DFT results

formula	symmetry	system	method	remark	result	experiment
Nb-Ru-Co compound NbRuCo₂	P4/mmm	-	HSE06 hybrid DFT	-	lowest Γ-point phonon frequency excluding acoustic modes (imaginary reported as negative) 179.0 cm-1	-
Hf₂CS	R-3m	-	PET-MAD-S 1.6 (machine-learned potential)	-	lowest Γ-point phonon frequency excluding acoustic modes (imaginary reported as negative) 126.7 cm-1	-
KGaGeS₄	I-4	on the lattice of KGaSnS4	HSE06 hybrid DFT	without LO-TO splitting	ω_max(Γ) 376 cm-1	-
calcium tin sulfide (Ca₆SnS₈)	Fm-3m	-	RS-DDH	-	calculated band gap 2.6 eV	-
lithium copper rhodium sulfide (LiCu₂Rh₃S₆)	R-3	-	DFT (PBEsol)	-	calculated band gap 0.2 eV	-
2H-molybdenum ditelluride	-	-	HSE06 hybrid DFT	-	calculated band gap 1.2 eV	band gap = 1.0 eV (single crystal, resistivity versus temperature)
Sr₆SeSTe₄	C2/m	-	rMS-RPBEl	doubtful: it includes the strain energy of another functional's geometry	formation energy referenced to the P-3m1 phases of Sr₃SeTe₂ and Sr₃STe₂ 1.031 meV atom⁻¹	-
Cr-Ru-Ir compound Cr₂Ru₃Ir₃	Fmmm	-	DFT (PBEsol)	-	D(E) averaged from about 0.4 eV below to about 0.4 eV above EF 0.960 states/eV per atom; spin polarization P close to the Fermi level 20.05 %; GH 204.5 GPa; Hill Young's modulus EH 509.1 GPa; highest Γ-point phonon frequency of the simulation cell 261.8 cm-1; largest atomic spin magnetic moment 1.096 Bohr magnetons	-
MoVS₂Se₂	P3m1	-	optB86b-vdW	-	net spin moment 0.1 μB/atom	-
MgSc2HfN4	P2/m	-	rVV10	-	D(E) averaged from about 0.4 eV below to about 0.4 eV above EF 0.061 states/eV per atom	-
Nb-Ni compound NbNi₅	F-43m	at 2 GPa	OFR2	-	cell volume per atom 11 Å³/atom	-
MnGa2Se4	I-4	-1.2% biaxial strain in the (001) plane	PET-OMat-S (machine-learned potential)	-	lowest Γ-point phonon frequency excluding acoustic modes (imaginary reported as negative) 69.18 cm-1	-
KRhF6	R-3	-	HISS	-	cell volume per atom 16 Å³/atom	-
In-Y-Al compound InYAl	P6₃/mmc	-	MACE-MPA-0 (machine-learned potential)	-	elastic stiffness c44 51.69 GPa; ν (Hill average) 0.210; vL (polycrystal) 4.458 km/s; polycrystalline transverse sound velocity 2.702 km/s; ΘD (elastic) 309.9 K	-
Ga₃AlAs₃N	R3m	-	r2SCAN meta-GGA	-	formation energy from the elements -0.3 eV/atom	-
ordered In₀.₆Al₀.₄As	R3m	+4.5% uniaxial strain along [0001]	DFT (PBEsol)	-	E_strain 16.25 meV atom⁻¹; axial stress under uniaxial loading (tensile positive) 4.458 GPa	-
Ag-Sc-Au compound AgSc₂Au	Fm-3m	-	r2SCAN+SOC	-	cell volume per atom 19 Å³/atom	-
YPt2Au3	Imm2	-	r2SCAN meta-GGA	-	formation energy from the elements -0.7 eV/atom	-
lithium copper sulfide (LiCuS)	P-6m2	-	HSE06 hybrid DFT	-	calculated band gap 0.8 eV	LiCuS (phase not stated): optical gap = 2.0 eV (assuming indirect transition, sputtered film, optical transmission and reflection)
Ta2W2Cu	I4/mmm	-	DFT-LDA	-	D(E) averaged from about 0.2 eV below to about 0.2 eV above EF 0.592 states/eV per atom	-
Cd₅Hg₂S₆Se	Imm2	+2% uniaxial strain along [100]	r2SCAN meta-GGA	-	E_strain 1.463 meV atom⁻¹; axial stress under uniaxial loading (tensile positive) 0.900 GPa	-
ordered Ga₀.₅Al₀.₅P	R3m	+0.75% biaxial strain in the (0001) plane	GFN1-xTB (tight binding)	-	cell volume per atom 22 Å³/atom	-
La2InCd	P4/mmm	-	r2SCAN meta-GGA	-	lowest Γ-point phonon frequency excluding acoustic modes (imaginary reported as negative) 74.65 cm-1	-
manganese tin sulfide (Mn₂SnS₄)	Cmmm	-	rev-vdW-DF2+SOC	-	largest atomic spin magnetic moment 4.159 Bohr magnetons; highest atom-resolved orbital moment mL in absolute value 0.007 Bohr magnetons	-